With r²SCAN, we obtain for Zr2N [P-3m1] a formation energy of -1.3 eV atom⁻¹.